First-principles data

| crystal | case | method | remark | Eb(F) at EF = EV of a-InGaZnO4 (vs. free F atom, Eb > 0 means bound) [eV] | binding energy of F relative to a free F atom (positive if bound), Fermi level at midgap of amorphous InGaZnO4 [eV] | Eb(F) at EF = EC of a-InGaZnO4 (vs. free F atom, Eb > 0 means bound) [eV] |
|---|---|---|---|---|---|---|
| V_O–F complex near the a-SiO2/a-InGaZnO4 interface | a-InGaZnO4 side of interface 2, d = 0.7 Å | HISS | one site in one model; a lower structure may be missing; not checked against measurements | 1.93 | 3.70 | 5.48 |